With GLLB-SC, we obtain for BiScAl2O6 in I-42m a CBM effective mass of 0.40 mₑ.